Calculated properties

1. Ag2GaAlTe4 (I-4): r²SCAN+rVV10 volume 30.3 Å3/atom
2. trigonal Al<sub>35</sub>SbAs<sub>36</sub> (P-3m1, trigonal): r2SCAN volume 18.3 Å3/atom
3. tetragonal Pd<sub>3</sub>Li<sub>4</sub> (I4/mmm, tetragonal): r2SCAN volume 13.4 Å3/atom
4. orthorhombic NiTi<sub>2</sub>B<sub>2</sub> (Cmmm, orthorhombic): r2SCAN volume 10.5 Å3/atom
5. hexagonal MgBaSiO<sub>4</sub> (P6<sub>3</sub>, hexagonal): r2SCAN volume 15.1 Å3/atom
6. trigonal Bi<sub>3</sub>Te<sub>2</sub>Se (P-3m1, trigonal): r²SCAN+rVV10 volume 33.5 Å3/atom
7. AgZnInSe3 (C2221): r2SCAN volume 26.2 Å3/atom
8. orthorhombic Nb<sub>7</sub>Si<sub>8</sub>PO<sub>32</sub> (Fmm2, orthorhombic): r2SCAN volume 10.7 Å3/atom
9. tetragonal Zr<sub>5</sub>Se<sub>4</sub> (I4/m, tetragonal): r2SCAN volume 22.2 Å3/atom
10. GaAsSe (Pbam): r²SCAN+rVV10 volume 24.3 Å3/atom
11. Ba2GeP2 (P21/c): r²SCAN+rVV10 volume 29.4 Å3/atom
12. cubic TlCe<sub>3</sub>O (Pm-3m, cubic): r²SCAN+rVV10 volume 24.1 Å3/atom